First-principles data

Calculations on Os on N's site in Nb2N in P-31m (the lowest of the inequivalent sites) with RPBE on r2SCAN geometries (remark: not checked against measurements) yield a solution energy (against bulk Os and N2) of 6.69 eV.

With r²SCAN, we obtain for a Zn atom (bonded to 4 O; 2.63 Å from the defect) at an O vacancy (charge +2; the missing O was bonded to 2 In and 2 Zn; nearest metals Zn at 2.4 Å, In at 2.6 Å, Zn at 2.6 Å, In at 2.7 Å and In at 3.3 Å) in amorphous In-Ga-Zn oxide (In:Ga:Zn = 5:1:3) (remark: not checked against measurements; a learned potential made the glass; includes a lasting rearrangement of the glass; without the cell's charged background, about 0.2 eV higher per unit of positive charge; with the core hole its sign may differ) an initial-state Zn 1s binding-energy shift (relative to its element's mean in the defect-free film) of -0.02 eV and an initial-state Zn 1s binding-energy shift (relative to the same atom without the defect) of 0.47 eV.

Calculations on the reaction HfH(NH2)CpCl2* → HfH(NH2)Cl2* + (Cp)* on Hf/N-terminated HfN(100) with rev-vdW-DF2 (remark: this method puts whole depositions too far uphill) yield a reaction energy (each species adsorbed separately) of -0.28 eV.

With harmonic transition-state theory on rev-vdW-DF2, we obtain for the SiH3CH3* → SiH2CH3* + H* step on CsCl-type RuSi(110) with Ru/Si termination and a CH3 precoverage of 8.2 nm⁻² (0.97 nm² surface supercell) (remark: this method missed its lab check on clean surfaces' barriers; the surface itself rearranges; the layer rearranges into a higher form than its reference, and a lower one may exist) a log10 of the forward rate constant in s⁻¹ (200 °C) of 10.2, a log10 of the forward rate constant in s⁻¹ (300 °C) of 10.7, a log10 of the forward rate constant in s⁻¹ (400 °C) of 11.1, a log10 of the backward rate constant in s⁻¹ (300 °C, per site at unit coverages) of 8.5 and a log10 of the reaction probability per collision from the gas (300 °C, if the layer doesn't block it) of -4.5.

Calculations on H3PO4-induced Si–O bond scission in Si(CH3)(OH)2–OSiH3 (low-k OSG cluster model) in water (microsolvated by 2 extra waters, 1 mol/L etchant, associative route) with ωB97M-V/SMD//B3LYP-D4 (remark: this method missed its lab check) yield a Gibbs energy barrier at 25 °C (largest rise from the reactants or any minimum reached first) of 79.4 kJ/mol, a log10 of the Eyring rate per bond in s⁻¹ (25 °C, 1 mol/L of etchant) of -1.1 and a log10 of the second-order Eyring rate constant per bond in L mol⁻¹ s⁻¹ (25 °C, dilute limit) of -1.1.

Calculations on the ligand transfer F* + AlCl(CH3)2 → Cl* + AlF(CH3)2, which hands Cl to a top Hf atom (originally bonded to 6 F) on HfF4 (100) (surface unit cell of 1.52 nm²) with rev-vdW-DF2//r2SCAN+rVV10 (remark: not checked against measurements) yield an energy of the most strongly bound state found (relative to the separated reactants) of -1.59 eV and a reaction energy (from the most strongly bound state found to the separated products) of 1.60 eV.

Calculations on rock-salt MgO with 1 Hf on Mg sites and 1 Mg vacancy in a 16-formula-unit supercell (most favorable arrangement found, cell and ions relaxed, space group I4/mmm, referred to pseudo-cubic axes a ≤ b ≤ c) with PBEsol on r2SCAN+rVV10 geometries (remark: this method missed its lab check) yield an optical permittivity along a of 3.30, an optical permittivity along b of 3.30 and an optical permittivity along c of 3.29.

Calculations on a surface Ru atom (bonded to 9 Ru, and to N and Si of the adsorbate; 1.2 Å below the adsorbate-free surface's top heavy atom) beside reacted SiH2(NEt2)2 (split into C8H20N2Si (on O and Ru) and 2 × H (on Ru)) on Ru(0001)-(2×2) with 0.25 ML of O in hcp sites (at a coverage of 0.57/nm²) with RPBE ΔSCF on r2SCAN+rVV10 geometries (remark: its lab check passed, but had no case like this; other products may be lower) yield a core-level Ru 3d5/2 binding energy (from the Fermi level, calibrated to one measured line) of 279.89 eV and a core-level Ru 3d5/2 binding-energy shift (relative to the substrate's own line) of -0.10 eV.

With HSE06 on r2SCAN geometries, we obtain for an In atom (bonded to 4 O; 3.59 Å from the defect) at an O vacancy holding one H (charge +1; as H on metal; the missing O was bonded to 3 In; nearest metals In at 2.1 Å, In at 2.2 Å, In at 2.6 Å, Ga at 2.7 Å and Ga at 3.2 Å) in non-crystalline In–Ga–Zn oxide with [In]:[Ga]:[Zn] = 2:1:3 (remark: such values missed their lab check, which had only other elements; a learned potential made the glass) a quadrupole coupling C_Q of ¹¹⁵In of -141 MHz.

With transition-state theory on r2SCAN+rVV10, we obtain for a single Cu adatom on monolayer h-BN under 3% of biaxial tension (remark: this method missed its lab check on barriers; only a scale, as the barrier is under 3 kT) a rate per path of hopping in the easiest direction (400 °C) of 1.1e+11 s⁻¹.

With r2SCAN molecular dynamics, we obtain for the recoil ejection of SiF from the surface of Si(111), with one Cl on each top Si atom, then modified (Cl replaced by F: 5.2 per nm²) (kick along the outward normal to the group SiF as a whole, which has 3 Si-Si bonds to the surface and whose Si lies 2.06 Å below the highest atom, 1.15 nm² cell at 0 K, one trajectory after a recoil of 7.684 eV) a force pulling the SiF back (at 9.41 fs) of 3.32 eV/Å, a force pulling the SiF back (at 19.96 fs) of 4.58 eV/Å, a force pulling the SiF back (at 33.5 fs) of 2.19 eV/Å, a force pulling the SiF back (at 49.78 fs) of 0.73 eV/Å, a force pulling the SiF back (at 67.86 fs) of 0.83 eV/Å and a force pulling the SiF back (at 90.69 fs) of 0.49 eV/Å.

Calculations on N on O's site next to N on O's site in Si2N2O in Cmc21 (in its lowest form at each charge) with HSE (remark: the supercell may bias an open shell's anisotropy; not checked against measurements) yield a lowest principal value of the elastic dipole (positive if it expands the crystal) (charge +1, Fermi level at the valence band top) of 2.1 eV, a middle principal value of the elastic dipole (positive if it expands the crystal) (charge +1, Fermi level at the valence band top) of 2.2 eV and a highest principal value of the elastic dipole (positive if it expands the crystal) (charge +1, Fermi level at the valence band top) of 13.8 eV.

Calculations on gaseous In(OAc)3 (name: tris(acetato)indium) with G0W0@ωB97X-D3(BJ)//ωB97X-D3(BJ) yield a binding energy of occupied level 1 (counted from the highest, with levels of like energy grouped) of 10.8 eV.

Calculations on an O atom (bonded to 2 In and 2 Zn; 2.76 Å from the defect) at interstitial H (charge +1; as a hydroxyl; nearest metals Zn at 2.4 Å, In at 2.5 Å, In at 2.6 Å, In at 2.7 Å and In at 3.0 Å) in amorphous In-Ga-Zn oxide (In:Ga:Zn = 5:1:6) with r²SCAN (remark: such values missed their lab check; a learned potential made the glass; the structure isn't a minimum in HSE06) yield a quadrupole coupling C_Q of ¹⁷O of -1.87 MHz and a field-gradient asymmetry η of 0.25.

Calculations on a Hf atom (in C9H24HfN3; bonded to 3 N, and to O of the surface) of the adsorbed product of the step O-H* + Hf(NEtMe)4 → O-Hf(NEtMe)3* + HNEtMe on OH-terminated α-Al2O3(0001) with terminal and bridging OH densities of 5.1 and 5.1 nm⁻², respectively (at a coverage of 0.73/nm²) with PBEsol ΔSCF on r2SCAN+rVV10 geometries (remark: not checked against measurements; the product may have lower forms; less sure for a transition metal in a compound) yield a core-level Hf 4f7/2 binding-energy shift (relative to Hf bonded to 4 N in gaseous Hf(NEtMe)4) of -0.26 eV.

Calculations on a Ga antisite on the As site neighboring a Cu-on-Ga substitution in zincblende gallium arsenide (lowest-energy configuration for each charge state) with DD-r2SCAN (remark: the spin is unsure) yield a lowest principal value of the elastic dipole (positive if it expands the crystal) (charge 0) of -6.7 eV, a middle principal value of the elastic dipole (positive if it expands the crystal) (charge 0) of -0.9 eV and a highest principal value of the elastic dipole (positive if it expands the crystal) (charge 0) of 7.7 eV.

With rev-vdW-DF2, we obtain for Nb on NbSi2(10-12), Si-terminated and precovered with 15.6 Si adatoms/nm² (1.53 nm² surface supercell) (remark: the surface itself rearranges; the layer rearranges into a lower form than its reference; an adsorbed state may be short-lived; the layer has a lower arrangement that the search missed; the layer is metastable) a shortest bond from adsorbate Nb to surface Si of 2.48 Å.

With ωB97M-V/C-PCM//B3LYP-D4, we obtain for the Si–O bond-breaking reaction of the HF2⁻ anion with the hafnium silicate cluster SiF3-OHf(OH)3 in water (microsolvated by 3 extra waters, 1 mol/L etchant, associative route) (remark: this method missed its lab check; includes the metal's uptake of water; the metal may hold too few waters; forms with a further bridge, which can be much lower, were left out) a Gibbs energy of the reactant complex relative to the separated reactants (25 °C) of -66.2 kJ/mol, a Gibbs energy of the first transition state relative to the separated reactants (Si-F forms, 25 °C) of -68.0 kJ/mol, a Gibbs energy of the first intermediate relative to the separated reactants (adduct, 25 °C) of -95.5 kJ/mol, a Gibbs energy of the second transition state relative to the separated reactants (Si-F forms and H transfer, 25 °C) of -58.8 kJ/mol, a Gibbs energy of the second intermediate relative to the separated reactants (adduct, 25 °C) of -90.0 kJ/mol and a Gibbs energy of the third transition state relative to the separated reactants (2 H transfers, 25 °C) of -64.3 kJ/mol.

Calculations on an Au-on-Al substitution in w-aluminum nitride (charge -1, spin 1/2, about C3v symmetry, nucleus: Al with 4 N at 1.86 to 1.91 Å, 3.11 Å from the atom with the most spin, mean of 3 alike) with r2SCAN on HSE06 geometries yield a quadrupole coupling eQVzz/h of ²⁷Al of 3.98 MHz and a net spin on the atom (in its Voronoi cell) of 0.001 electrons.

With r2SCAN-D4/SMD//B3LYP-D4, we obtain for aqueous-phase Si–Si bond scission by water (aided by NH3) in the Si(SiH3)2F-SiH3 cluster model of Si (microsolvated by 3 extra waters, 1 mol/L etchant, associative route) (remark: this method missed its lab check; the change with temperature is unreliable) a log10 of the Eyring rate per bond in s⁻¹ (80 °C, 1 mol/L of etchant) of 4.1.

Calculations on the isolated Ni adatom on Os(0001) at an A step (square microfacet) with GGA-PBEsol (remark: the same calculation in r2SCAN+rVV10 missed its lab check on metal adatoms) yield an adsorption energy at the step's foot, from the free atom (negative if bound) of -6.053 eV.

With DD-r2SCAN, we obtain for S on O's site next to interstitial Cu in monoclinic HfO2 in P21/c (in its lowest form at each charge) (remark: not checked against measurements) a transition level above valence band (+1/-1) of 5.35 eV, a pressure coefficient of the transition level's height above the valence band (+1/-1) of 53 meV/GPa and a pressure coefficient of the transition level's depth below the conduction band (+1/-1) of -45 meV/GPa.

With PBEsol on r2SCAN+rVV10 geometries, we obtain for a shorted MFM stack of RuAl(110)/o-HfO2(001) (Pca21)/RuAl(110) (8 cation planes thick, CsCl-type RuAl strained to fit the film, abrupt single-domain model, polarization counted from cubic fluorite, polarized from bottom to top, with one O moved from the film's outermost layer into the electrode at the top interface, one per 79 Å², neutral cell) (remark: the same calculation in r2SCAN+rVV10 missed its lab check) an energy to move that O into the electrode of 2.26 eV.

Calculations on gaseous Nb(NtBu)(NEt2) (name: (tert-butylimido)(diethylamido)niobium) with binary-encounter-Bethe (BEB) theory on G0W0 levels//ωB97X-D3(BJ) (remark: not checked against measurements; a ground state's spin is unsure) yield a peak total electron-impact ionization cross section of 36.1 Å² and an electron energy at the peak of the ionization cross section of 70 eV.